Simulation summary

Calculations on the orthorhombic PbSbO<sub>2</sub>Cl(100) surface (No. 63) (8.5 Å film) with r²SCAN+rVV10 yield an E<sub>vac</sub> − E<sub>CBM</sub> of 4.39 eV.